Computed values

compound & symmetry & functional & remark & formation energy [eV/atom] & experiment \\
\hline
ordered Si0.5Sn0.5 & I-4m2 & PBEsol & - & 0.27 & - \\
Hf2FeIr2CoGa2 & P-4m2 & HSE06 & - & -0.69 & - \\
Nb15Cr & Cmmm & MACE-MPA-0 (machine-learned potential) & - & 0.01 & - \\
PuAl3 & Pm-3m & LDA & not the ground state & -0.30 & PuAl3 (phase not stated): formation enthalpy = -180.8 kJ/mol, or -0.4685 eV/atom \\